Simulation summary

orthorhombic barium silver zirconium telluride BaAg2ZrTe4 (space group #35) (-0.5% uniaxial strain along [010]) was studied in DFT (PBE), where its lattice constant a equals 8.803 angstrom, its length of lattice vector b equals 10.55 angstrom, its unit-cell edge length c equals 6.097 angstrom, its crystal density equals 5.598 g cm⁻³, its average nearest-neighbor distance equals 2.841 angstrom and its smallest first-neighbour distance of barium equals 3.298 angstrom.

GeSi4 (space group C2/m) was studied in DFT (PBE), where its lattice constant a equals 12.94 angstrom, its length of lattice vector b equals 3.907 angstrom, its unit-cell edge length c equals 9.551 angstrom, its crystal density equals 2.924 g cm⁻³, its average nearest-neighbor distance equals 2.376 angstrom and its β angle of the conventional unit cell equals 119.5 deg.